{"formula": "scandium nitride (Sc3N2)", "sg": "R-3m", "xc": "r2SCAN+SOC", "calculated energy band gap [eV]": 0.00}